Calculated properties

At the PBEsol level, orthorhombic Sc$_3$InB$_4$ (Pmmm, No. 47) shows an elastic Debye temperature θ$_D$ of 684.8 K.
At the PBEsol level, tetragonal BaCrNiAs$_2$ (I-4m2, No. 119) ((100) in-plane biaxial strain of +2.4%) shows a cell volume per atom of 20.5 Å3/atom.
According to PBEsol, TlSbTeO6 (P312) has a lowest zone-centre optic mode frequency (negative when imaginary) of 47.68 cm⁻¹.
According to HSE06, tetragonal K$_2$Na$_2$OSe (P4mm, No. 99) (+1.6% biaxial (100) strain at constant perpendicular cell length) has a calculated smallest direct gap of 2.678 eV.
At the GLLB-SC level, monoclinic Zn$_3$PCl$_2$I (Pm, No. 6) shows a m$_h$* (harmonic average over directions) of 0.436 mₑ.
According to PBEsol, orthorhombic ordered Mg$_{0.5}$Cd$_{0.5}$As$_2$ (F222, No. 22) ((1,1) superlattice) has a cell volume per atom of 24.2 Å3/atom.
According to MGGAC, tetragonal UNBr (P4/nmm, No. 129) has a largest local magnetic moment (spin contribution) of 1.949 μB.
At the vdW-DF2 level, GeSiO4 (Cmmm) (+1.6% biaxial strain in the (010) plane, other dimensions held) shows a calculated smallest direct gap of 1.592 eV.
At the PBEsol+SOC level, cubic HfFeIrIn (F-43m, No. 216) shows a density of states N(E) averaged over approximately E$_F$ ± 0.2 eV of 0.281 states/eV per atom.
At the DD-RSH-CAM level, trigonal Be$_3$Cd$_3$Se$_2$Te$_4$ (P3m1, No. 156) shows a calculated smallest direct gap of 1.412 eV.
At the PET-OMat-S+D3(BJ) (machine-learned potential) level, rhombohedral Sc$_4$In$_3$N$_7$ (R3m, No. 160) ([0001] axis strained uniaxially by -4.5%) shows a cell volume per atom of 11.6 Å3/atom.
At the HSE06 level, cubic NiAl$_2$ (Fm-3m, No. 225) shows a cell volume per atom of 14.9 Å3/atom.
At the r2SCAN level, tetragonal TaNi$_3$ shows a unit-cell edge length a of 3.599 Å, a c of 7.414 Å, a ρ of 12.35 g/cm3, an average distance from each atom to its closest neighbor of 2.545 Å, a shortest Ni nearest-neighbour distance of 2.545 Å and a longest Ni bond length in the first coordination shell of 2.583 Å. As measured, it has a = 3.627, c = 7.455 Å (D022).
At the PET-OMat-S (machine-learned potential) level, rhombohedral ZrGe$_4$SiN$_8$ (R3m, No. 160) shows a Hill shear modulus of 127.5 GPa, an isotropic Young's modulus in the Voigt–Reuss–Hill (VRH) scheme of 313.9 GPa, an elastic stiffness c11 of 405.3 GPa, an elastic stiffness c12 of 104.6 GPa, an elastic stiffness c13 of 93.75 GPa and an elastic stiffness c33 of 359.0 GPa.
At the r2SCAN level, tetragonal CaPd$_2$As$_2$ (I4/mmm, No. 139) shows a cell volume per atom of 19.0 Å3/atom.
According to PBEsol, hexagonal ordered Zr$_2$CS$_{0.5}$Se$_{0.5}$ (P-6m2, No. 187) has a lowest zone-centre optic mode frequency (negative when imaginary) of 105.2 cm⁻¹, an ab-plane electron-phonon resistivity at 300 K of 11.85 uOhm cm, a ρ$_{ph}$(300 K) along c of 22.89 uOhm cm, an e-ph coupling constant of 0.131 and an electron MFP at 300 K of 23.36 nm.